Calculated properties

Formula & Case & Theory & Remark & Calculated mean energy of the second-lowest minority-spin Si p level in the gap (above the valence band edge) [eV] & Calculated bottom of the second-lowest minority-spin Si p level in the gap (above the valence band edge) [eV] & Calculated top of the second-lowest minority-spin Si p level in the gap (above the valence band edge) [eV] & Filling of the second-lowest minority-spin Si p level in the gap [%] & Share on Si of the second-lowest minority-spin Si p level in the gap [%] \\
\hline
Si-doped cubic BN (F-43m) with 1.56% of the N sites substituted (1.3×10²¹ cm⁻³) & neutral dopants in a periodic supercell, lattice constants fixed at the undoped r2SCAN values, 3m site symmetry, without SOC & TASK on r2SCAN geometries & not checked against measurements; another form is close in energy, and other methods may prefer it & 2.81 & 2.65 & 3.03 & 0.0 & 27 \\